Task: estimate the DFT (PBEsol) result for GdCoSn<sub>2</sub> (space group Cmmm, no. 65).
Answer: volume per atom 22 A^3/atom

Task: estimate the DFT (PBEsol) result for FeRh<sub>4</sub>ZnPb<sub>2</sub> (space group P4/mmm, no. 123).
Answer: electronic DOS in a window of about ±0.2 eV centered on the Fermi energy 0.630 states/eV per atom, spin polarization near the Fermi level -56.15 %, maximum local spin moment 3.096 Bohr magnetons, orbital contribution to the magnetic moment of the most magnetic element 0.107 Bohr magnetons, modulus of rigidity (Hill average) 48.24 GPa and isotropic Young's modulus in the Voigt–Reuss–Hill (VRH) scheme 132.7 GPa